Simulation summary

ZnAl2GeSe6 (P1, no. 1); r2SCAN+rVV10; calculated Eg 0.57 eV